DFT results

The reaction Ga-O-H* + AlMe3 → Ga-O-AlMe2* + CH4 (next cycle's ligand exchange; following O-H* + GaMe3 → O-GaMe2* + CH4 and then O-GaMe2* + H2O → O-GaMe(OH)* + CH4 and then O-GaMe(OH)* + H2O → O-Ga(OH)2* + CH4; the grafted Ga is bonded to one O and one OH of the surface) on α-cristobalite SiO2(101) with 4.9 single silanols per nm² (1.63 nm² cell) was studied in r²SCAN+rVV10 (remark: the starting surface has a lower form; charges from the smooth valence density), where its AIM charge of the reacting O atom in the transition structure equals -1.38 e, its AIM charge of the reacting H atom in the transition structure equals 0.47 e, its AIM charge of the reacting Al atom in the transition structure equals 2.34 e and its AIM charge of the reacting C atom in the transition structure equals -0.60 e.